Simulation summary

DFT-PBE gives InNO$_{4}$ (space group P3$_{2}$21, trigonal) (remark: doubtful) a hole eff. mass (directional harmonic avg.) of 7.569 m_e.
PBE+D3(BJ) gives BeBrCl (space group Pbam, orthorhombic) a hole eff. mass (directional harmonic avg.) of 2.071 m_e.
DFT-PBE gives SiGeO$_{4}$ (space group P1, triclinic) (at 2 GPa) (remark: doubtful) a hole eff. mass (directional harmonic avg.) of 3.194 m_e.
mBJ gives InAl4N5 (space group R-3m) (-2.25% biaxial strain in the (0001) plane) a hole eff. mass (directional harmonic avg.) of 0.711 m_e.
DFT (r2SCAN) predicts that a sheet of HfZrSiGeTe8 (+1% uniaxial strain along a shortest lattice vector) has a hole eff. mass (directional harmonic avg.) of 0.404 m_e, an E(ε) − E(0) of 0.814 meV per atom and a 2D uniaxial stress σ (positive in tension) of 0.697 N/m.
PBE+D4 gives LiCu7O4 (space group C2/m) (remark: doubtful) a hole eff. mass (directional harmonic avg.) of 0.460 m_e.
LAK gives K$_{4}$AgAuBi$_{2}$ (space group C2/m, monoclinic) (under biaxial strain of +1% in the (100) plane) a hole eff. mass (directional harmonic avg.) of 1.222 m_e.
DFT (LDA) predicts that Cs$_{2}$SnF$_{6}$ (space group Fm$\bar{3}$m, cubic) (remark: doubtful) has a hole eff. mass (directional harmonic avg.) of 4.959 m_e.